Calculated properties

With r²SCAN, we obtain for monoclinic MgTlInCl4 in Cm an average nearest-neighbor distance around Tl (CN = 7) of 3.301 Å and an average nearest-neighbor distance around In (CN = 7) of 3.266 Å.